dielectric-dependent range-separated hybrid r²SCAN predicts that an in-plane V_S–V_S divacancy in free-standing monolayer 1T-SnS₂ (remark: the same atoms are lower as another defect; such values missed their lab check) has a transition level above valence band (+1/0) of 2.10 eV, a transition level below conduction band (+1/0) of 1.48 eV, a transition level relative to the vacuum level (+1/0) of -5.92 eV, a transition level above valence band (0/-1) of 3.04 eV, a transition level below conduction band (0/-1) of 0.55 eV and a transition level relative to the vacuum level (0/-1) of -4.99 eV. rev-vdW-DF2 predicts that substitutional Zr at the Mo site 1.1 Å below the Si-terminated (112) surface of tetragonal MoSi₂ has a height of Zr above the clean surface's top atoms of -0.80 Å, a displacement of Zr from the lattice site of 0.34 Å, a distance from Zr to the nearest Si of 2.65 Å, a Bader charge of Zr of 1.20 e and a largest displacement of a host atom of 0.32 Å. HSE06-D3(BJ)//r²SCAN+rVV10 predicts that the ligand transfer F* + GaCl3 → Cl* + GaFCl2, which hands Cl to the added Al atom (originally bonded to 5 F) on α-AlF3(01-12) with one added AlF3 unit (1.92 nm² cell) (remark: r2SCAN+rVV10 missed its lab check on barriers; a higher saddle may lie on the way; a lower path may exist; the barrier may be largely the molecule's release from another site) has an activation barrier (from the adsorbed state) of 2.00 eV, a transition-state energy (relative to the separated reactants) of 0.11 eV, a reverse barrier (from the adsorbed products) of 0.99 eV and an overall barrier (largest rise from any state to a later one, desorption included) of 2.53 eV. HSE06 on r²SCAN geometries gives an O atom (bonded to 2 In, 1 Ga and 1 Zn at 1.93 to 2.28 Å) in InGaZnO₄ (amorphous, quench rate = 270 K/ps) (defect-free, quenched sample 8) (remark: such values missed their lab check; a learned potential made the glass) a quadrupole coupling C_Q of ¹⁷O of 5.32 MHz. optB88-vdW//r²SCAN+rVV10 gives the reaction [C5H5N]* + Ru(dmbd)(CO)3 → [C5H5N]Ru(dmbd)(CO)2* + CO (Ru(dmbd)(CO)3 = tricarbonyl(2,3-dimethylbutadiene)ruthenium) at a full inhibitor layer of pyridine (bound by pyridine → pyridine*; 2.5 per nm²) on clean ruthenium (0001) surface (1.57 nm² cell) (remark: not checked against measurements; from a constrained structure, not a true saddle) a transition-state energy (relative to the separated reactants) of 0.82 eV and an activation barrier (from the adsorbed state) of 1.65 eV. r²SCAN+rVV10 gives HCl/hydroxylated bixbyite Y₂O₃(111), bridging OH density 3.1 nm⁻² (coverage 0.52 per nm², intact) (remark: at best metastable, as a reacted form is lower in r2SCAN+rVV10) a shortest bond from adsorbate Cl to surface Y of 3.18 Å and a largest change in Cl-H bond length on adsorption of 0.008 Å. PBE0-D3(BJ)//ωB97X-D3(BJ) predicts that gaseous Zn(iPr)2 (name: diisopropylzinc) (remark: not checked against measurements) has an adiabatic ionization energy of 7.37 eV. Measurements on Cu2Al3 (P-3m1) find a = 4.106, c = 5.094 Å (τ3). RPBE predicts that Cu₂Al₃ (P-3m1) has a lattice constant a of 4.1766 Å and a lattice constant c of 5.0885 Å. r²SCAN+rVV10 predicts that AlEt3 adsorbed on fluorinated monoclinic ZrO2(-111), with 18.0 F per nm² (coverage 0.75 per nm², intact) (remark: partly dissociated, with a bond stretched by over 18%; the surface is metastable, as it has a lower form; a bond of the surface opens) has a shortest bond from adsorbate C to surface Zr of 2.34 Å, a shortest bond from adsorbate Al to surface F of 1.82 Å, a largest change in Al-C bond length on adsorption of 0.423 Å and a largest change in C-C bond length on adsorption of -0.013 Å. LAK on r²SCAN geometries gives an O atom (bonded to 4 In; 3.96 Å from the defect) at interstitial H (charge -1; as H on metal; nearest metals In at 1.9 Å, In at 1.9 Å, In at 2.7 Å, In at 2.7 Å and In at 3.4 Å) in In₂O₃ in the amorphous phase (remark: such values missed their lab check; a learned potential made the glass; usually not the lowest form at this charge; includes a lasting rearrangement of the glass) a quadrupole coupling C_Q of ¹⁷O of -2.15 MHz. ωB97X-D3(BJ) gives gaseous Ir(cod)⁺ (singlet, cation of: (1,5-cyclooctadiene)iridium) a Hirshfeld charge on the Ir atom of 0.47 e and a Hirshfeld charge on the 1,5-cyclooctadiene ligand of 0.53 e. DFT-HSE06 gives a vacant Ti site in anatase (titanium dioxide) (charge -3, spin 1/2, about C2v symmetry, nucleus: O with 3 Ti at 1.94 to 1.99 Å, 2.66 Å from the atom with the most spin, mean of 4 alike) (remark: this charge is never the stable one) a principal ¹⁷O hyperfine value (smallest in size) of -3.35 MHz, a principal ¹⁷O hyperfine value (middle in size) of -3.60 MHz, a principal ¹⁷O hyperfine value (largest in size) of -25.2 MHz and a core-polarization part of the isotropic ¹⁷O hyperfine coupling of 6.04 MHz. CCSD(T)//ωB97X-D3(BJ) predicts that the gas-phase dissociative electron attachment e⁻ + BHMeCl → BHCl + CH3⁻ (remark: not checked against measurements) has a thermochemical threshold energy at 0 K of 4.41 eV. optB88-vdW//rev-vdW-DF2 gives chd adsorbed on Co(0001) (chd: 1,3-cyclohexadiene) (remark: the same calculation in rev-vdW-DF2 missed its lab check) an adsorption energy (negative if bound) of -1.60 eV and a formation energy (against CH4(g) and H2(g)) of 4.90 eV. optB88-vdW//rev-vdW-DF2 gives the reaction ScCp2* + AlH(CH3)2Cl* → ScHCp2* + Al(CH3)2Cl* on Al/Sc-terminated Al3Sc(111) (remark: the same calculation in rev-vdW-DF2 missed its lab check; the saddle is only one stage's, and another may be higher; DFT didn't follow the whole path) an activation barrier from the separately adsorbed reactants of 0.78 eV. transition-state theory on optB88-vdW//r²SCAN+rVV10 predicts that the reaction O-H* + MoCl5 → O-MoCl4* + HCl at a full inhibitor layer of (dimethylamino)trimethylsilane (bound by SiMe3(NMe2) + H* → SiC3H9* + C2H7N; 2.8 per nm²), less one molecule per cell, on a-SiO₂ (4.1 OH/nm²) (1.45 nm² cell, gas at 10 Pa) (remark: not checked against measurements; one patch of a glass that a learned potential made; the slab has a lower form; with estimated vibrations) has a Arrhenius activation energy of the reaction from the adsorbed state (400 °C) of 0.84 eV, a log10 of the rate constant of the reaction from the adsorbed state in s⁻¹ (400 °C) of 5.8 and a log10 of the reaction probability per collision (400 °C) of -5.4. HSE06 on r²SCAN geometries predicts that a Ga atom (bonded to 5 O at 1.83 to 2.07 Å) in gallium zinc oxide (amorphous, 2 Ga per 1 Zn) (defect-free, quenched sample 2) (remark: such values missed their lab check; a learned potential made the glass) has a quadrupole coupling C_Q of ⁷¹Ga of 9.5 MHz. r²SCAN ΔSCF gives a Zr atom (bonded to 6 O at 1.99 to 2.43 Å and 1 Pt at 3.26 Å; 2.9 Å into the amorphous ZrO2 from the electrode's outer plane) in a stack of amorphous ZrO₂ film between (111)-oriented platinum electrodes (remark: atoms' shifts narrowly missed their lab check; one small model of the interface; the shift's zero is unsure by a few tenths of an eV) a core-level Zr 3d binding-energy shift (relative to the mean line 3 to 5.5 Å from the metal in the amorphous ZrO2) of -0.39 eV. DFT-r2SCAN predicts that SnO2 (P42/mnm) with Br on 3.12% of the O sites (1.7×10²¹ cm⁻³) (periodic array of neutral dopants, at the undoped r2SCAN lattice, site symmetry m) (remark: not checked against measurements; another form is close in energy, and other methods may prefer it) has a change from spin-orbit coupling in the Fermi level's depth in the band (undoped host with as many electrons in rigid bands) of -0.001 eV. r²SCAN-D4//ωB97X-D3(BJ) gives the gas-phase dissociative electron attachment e⁻ + HfCpBr2 → HfCpBr + Br⁻ (remark: not checked against measurements; a ground state's spin is unsure) a thermochemical threshold energy at 0 K of 1.40 eV. RPBE//rev-vdW-DF2 predicts that Ni(CO)₄ adsorbed on the Si-terminated NiSi₂(111) surface (remark: the same calculation in rev-vdW-DF2 missed its lab check) has an adsorption energy (negative if bound) of 0.20 eV and a formation energy (against Ni(s), CH4(g), H2O(g) and H2(g)) of 8.42 eV. RPBE//rev-vdW-DF2 gives the reaction H2* + F* → HF* + H* on Si/Ti-terminated C54-TiSi2(131) (axes a < b < c) (remark: not checked against measurements) a reaction energy (each species adsorbed separately) of 1.35 eV. ωB97M-V//r²SCAN+rVV10 predicts that the etch step *AlCl + *OH + HCl(g) → *AlCl-Cl + H2O(g) (HCl turning OH into H2O) on chlorinated α-Al2O3(0001), with 5.1 terminal Cl and 5.1 bridging OH per nm² (1.37 nm² cell) (remark: not checked against measurements; the product is barely a minimum) has a reverse barrier (from the adsorbed products) of 0.02 eV. r²SCAN ΔSCF on HSE06 geometries predicts that an O atom (bonded to 2 Al at 1.77 to 1.90 Å and 1 Ga at 1.86 Å; 0.4 Å into the amorphous Al2O3 from the interface) in a stack of amorphous Al2O3 on amorphous InGaZn4O7 (remark: atoms' shifts narrowly missed their lab check; one small model of the interface; includes this model's interface dipole) has a core-level O 1s binding-energy shift (relative to the mean line inside the amorphous InGaZn4O7) of 1.23 eV. r²SCAN+rVV10//rev-vdW-DF2 gives CO on Mo(321) (1.11 nm² cell) (remark: the surface itself rearranges; at best metastable in rev-vdW-DF2; a forced packing, past saturation; lies above a mixture of thinner and denser layers in rev-vdW-DF2) a mean adsorption energy per adsorbate (negative if bound) (18.9 per nm²) of -1.24 eV. r²SCAN+rVV10 gives clean NiAl(110) with adsorbed CF₄ (coverage 1.08 per nm², intact) a shortest nonbonded distance from adsorbate F to surface Al of 3.49 Å and a largest change in C-F bond length on adsorption of 0.002 Å. DFT-r2SCAN gives the (0001) hcp Re/(110) bcc Mo heterojunction (listed from the bottom up, matched at 15:14 surface cells, strained by up to 0.7%, each crystal's close-packed rows turned from the last one's by 11°) (remark: an idealized interface) an interlayer spacing (between the lower Re and the upper Mo) of 2.32 Å and a shortest Re-Mo distance (between the lower Re and the upper Mo) of 2.52 Å. PBEsol on r²SCAN geometries predicts that interstitial W in amorphous W₂N (relaxed from the largest voids, mean over sites) (remark: not checked against measurements; a learned potential made the glass; the glass settled further at some sites) has a solution energy (against bulk W) of 0.27 eV. DFT-HSE06 predicts that carbon atom replacing oxygen in a free-standing BiOCl monolayer (remark: such sites, shapes and spins missed their lab check) has a net spin moment (charge 0) of 0.0 μB, a distance from the C atom to its nearest neighbour, O (charge 0) of 1.41 Å, a Bader charge of the C atom (charge 0) of -0.45 e, a net spin moment (charge -1) of 1 μB, a distance from the C atom to its nearest neighbour, Bi (charge -1) of 2.24 Å and a Bader charge of the C atom (charge -1) of -1.20 e. transition-state theory on HSE06-D3(BJ)//r²SCAN+rVV10 predicts that the reaction BuPO3H2 → O2P(OH)Bu* + H* (by O-H scission; BuPO3H2 = butylphosphonic acid) on amorphous WO₃ with 4.1 OH/nm² (model of the native oxide on W) (1.46 nm² cell, gas at 10 Pa) (remark: r2SCAN+rVV10 missed its lab check on sticking probabilities; a lower path may exist; one patch of a glass that a learned potential made; with estimated vibrations) has a log10 of the rate constant of the reaction from the adsorbed state in s⁻¹ (250 °C) of 8.2. DFT-r2SCAN predicts that an O atom (bonded to 4 In; 3.06 Å from the defect) at interstitial H (charge -1; as a hydroxyl; nearest metals In at 2.6 Å, In at 2.6 Å, In at 2.6 Å, In at 2.8 Å and In at 3.1 Å) in amorphous In-Ga oxide (In:Ga = 3:1) (remark: not checked against measurements; a learned potential made the glass; it may ionize in a larger cell; metals trap two of the electrons, and in HSE06 such forms are almost never as stable as charge +1; includes a lasting rearrangement of the glass; without the cell's charged background, about 0.2 eV higher per unit of positive charge; with the core hole its sign may differ) has an initial-state O 1s binding-energy shift (relative to its element's mean in the defect-free film) of -0.43 eV and an initial-state O 1s binding-energy shift (relative to the same atom without the defect) of 0.04 eV. DFT-r2SCAN gives a freestanding (100) thin film (t = 0.69 nm) of tantalum arsenide (I4₁md) (4 atomic layers, 300 K, current along [001]) (remark: not checked against measurements; very sensitive to the Fermi level) a ballistic conductance per width of 0.585 G₀/nm, a ballistic conductance per cross-sectional area of 0.0658 ×10¹⁵ S/m², a ratio to the bulk's ballistic conductance per area of 3.56 and a ratio to the bulk's conductivity (at the same constant relaxation time) of 1.99.